First-principles data

ωB97M-V/SMD//B3LYP-D4 with no outer waters predicts that the aqueous [Ru(SO4)(H2O)5]⁺ ion (octahedral, doublet, ligand bound by 1 sulfuryl O; ligand, in any protonation state: sulfate) has a Wiberg bond order from Ru to the ligand's sulfuryl O of 0.56, a smallest Ru–O(water) Wiberg bond index (WBI) of 0.33 and a highest WBI among the Ru–H2O bonds of 0.41.